crystal; system; theory; remark; ¹⁷O C_Q [MHz]
a-InGaZnO4 (cooling rate 270 K/ps); "O atom (bonded to 1 In, 2 Ga and 1 Zn; 2.51 Å from the defect) at an O vacancy holding two H (charge +2; as one H on metal and a hydroxyl; the missing O was bonded to 1 In, 1 Ga and 2 Zn; nearest metals Ga at 1.8 Å, Zn at 2.1 Å, In at 2.3 Å, Zn at 2.5 Å and Zn at 3.3 Å)"; HSE06 on r²SCAN geometries; "such values missed their lab check; a learned potential made the glass"; 1.95